Task: estimate the DFT (PBEsol) result for Ag4In4Se5S3 in P1 (remark: doubtful: the gap is so narrow that the bands may be crossed or inverted).
Answer: theoretical band gap 0.1 eV

Task: estimate the r2SCAN meta-GGA result for Ta5NbAs3P3 in P3m1.
Answer: lattice constant a 3.363 Å and lattice constant c 20.33 Å

Q: What does DFT (PBEsol) give for In3AlGaP5 in Pm?
A: The mean electron mass is 0.11 m_e.

Q: What does HISS give for a (100)-oriented PtNi2Cu5 surface in I4/mmm (slab thickness = 3.6 Å)?
A: The density of states within about 0.2 eV of the Fermi level is 0.197 states/eV per atom, the spin polarisation near the Fermi level is 4.51 % and the largest spin moment on one atom is 0.973 μB.

Task: estimate the r2SCAN meta-GGA result for N_P (site 2 of 2) in Ga4P3Sb in I-42m (site fraction 1/12).
Answer: theoretical widest gap near the Fermi level 1.024 eV and theoretical gap between filled and empty levels 1.024 eV

Task: estimate the HSE12s result for a (0001)-oriented CoNi3Cu2 surface in P-3m1 (slab thickness = 6.1 Å) (remark: doubtful: it includes the strain energy of another functional's geometry).
Answer: surface energy 1.2 J/m2

Task: estimate the r2SCAN meta-GGA result for InGa3Al3N7 in Cm.
Answer: hole mass (harmonic mean over directions) 0.771 m_e and energy of mixing from In4Al3N7 and Ga4Al3N7 in the Imm2 structure 13.85 meV/atom

Q: What does r2SCAN meta-GGA give for a (100)-oriented PdGaAl surface in I4mm (slab thickness = 8.3 Å)?
A: The work function is 4.7 eV.

Q: What does HSE06 hybrid DFT give for high-temperature La2WO6?
A: The theoretical band gap is 4.4 eV.

Q: What does rev-vdW-DF2 give for TiMoS4 in Cm?
A: The density of states within about 0.4 eV of the Fermi level is 0.389 states/eV per atom.

Task: estimate the DD-r2SCANH result for P substituting for S (site 4 of 4) in RbIn5S8 in C2/m (1 in 16).
Answer: theoretical gap between filled and empty levels 1.388 eV, net spin moment of the cell 1 μB and largest spin moment on one atom 0.443 μB

Task: estimate the r2SCAN meta-GGA result for Tl2VCl3F3 in Fmm2 (remark: doubtful).
Answer: mean electron mass 5.12 m_e

Task: estimate the r2SCAN+rVV10 result for FeAsO4 in P-1.
Answer: theoretical widest gap near the Fermi level 2.097 eV and theoretical gap between filled and empty levels 2.097 eV

Task: estimate the MACE-MPA-0 (machine-learned potential) result for Na4NiPtSe4 in Cm.
Answer: shear modulus (Hill average) 12.34 GPa, Young's modulus (Hill average) 32.97 GPa, highest zone-centre vibration of the computed cell 265.6 cm⁻¹, energy of mixing from Na2PtSe2 and Na2NiSe2 in the Cmc21 structure 4.292 meV/atom, Poisson's ratio (Hill average) 0.336 and longitudinal speed of sound in a polycrystal 3.188 km/s

Task: estimate the DFT (PBEsol) result for the (100) surface of CrB-type NbB in Cmcm (4.9 Å film).
Answer: surface energy 4.1 J/m2

Q: What does r2SCAN+rVV10 give for a (100)-oriented Li2AgAsS4 surface in I-42m (slab thickness = 11.1 Å)?
A: The theoretical band gap is 1.6 eV.

Task: estimate the r2SCAN meta-GGA result for a (100)-oriented FePdNi4 surface in C2/m (slab thickness = 11.3 Å).
Answer: net moment 1.1 μB/atom

Q: What does PET-OMAD-S (machine-learned potential) give for BaAu2BiSb in P4/nmm?
A: The volume is 27 Å³/atom.

Task: estimate the HISS+SOC result for Cr_Fe (site 2 of 2) in FeSi2 in Cmce (site fraction 1/8) (remark: doubtful).
Answer: theoretical widest gap near the Fermi level 1.380 eV
As measured, undoped FeSi2 (β, Cmce) has a band gap of 0.85 eV (direct).

Task: estimate the HSE06 hybrid DFT result for Hf_Ca in Ca2Pt7GaSi3 in I-4m2 (site fraction 1/4).
Answer: substitution energy 0.4 eV

Q: What does DFT (PBEsol) give for a (11-20)-oriented SrAuBi surface in P63mc (slab thickness = 9.6 Å)?
A: The work function is 3.5 eV.

Task: estimate the rVV10 result for an atomically thin sheet of Mo2S3Se in Pmc21 (4-layer) (remark: doubtful).
Answer: ionization energy 5.9 eV

Q: What does DFT (PBEsol) give for Ni3Sn-type Ti3In (remark: doubtful: the average over energy may be far from the value at the Fermi level itself, and can even change the other way)?
A: The density of states within about 0.4 eV of the Fermi level is 1.244 states/eV per atom.

Task: estimate the r2SCAN meta-GGA result for MgZnSn3O8 in Cm.
Answer: lattice constant a 9.940 Å, lattice constant b 6.129 Å and lattice constant c 5.373 Å

Q: What does DFT-LDA give for ZnCd3Se8 in R-3?
A: The volume is 23 Å³/atom.

Task: estimate the r2SCAN meta-GGA result for Ni_Co in CoAuSn6 in R-3 (site fraction 1/4).
Answer: substitution energy -0.8 eV

Q: What does MACE-MPA-0 (machine-learned potential) give for Mg4CdHgZn2Se8 in Pm?
A: The volume is 27 Å³/atom.

Task: estimate the r2SCAN meta-GGA result for Zn_Ga in TaRuRhGa in I-4m2 (site fraction 1/8).
Answer: lattice constant a 4.170 Å, lattice constant c 6.743 Å, mean distance from the doped site to its 12 nearest neighbours 2.767 Å and change in volume per atom -0.130 %

Task: estimate the DFT (PBEsol) result for a (10-10)-oriented W2Co3Ni3 surface in R32 (slab thickness = 3.9 Å).
Answer: surface energy 3.0 J/m2

Task: estimate the PET-OMat-S (machine-learned potential) result for a (11-20)-oriented Ag4Al3 surface in R-3m (slab thickness = 7.2 Å).
Answer: surface energy 0.9 J/m2

Q: What does MACE-MPA-0 (machine-learned potential) give for a (100)-oriented Co2N surface in Pnnm (slab thickness = 10.6 Å)?
A: The surface energy is 1.6 J/m2.

Task: estimate the r2SCAN meta-GGA result for a (10-10)-oriented rhombohedral BaBiO3 surface in R-3 (slab thickness = 3.6 Å).
Answer: theoretical smallest direct gap 1.488 eV